Computed values

CuSc2Te2F4 (space group Amm2) by r2SCAN+rVV10 -> crystallographic density Dx 4.43 g/cc, energy relative to competing phases 142 meV/atom, energy of cohesion 5.02 eV atom⁻¹, total DOS at the Fermi energy 0.22 per eV per atom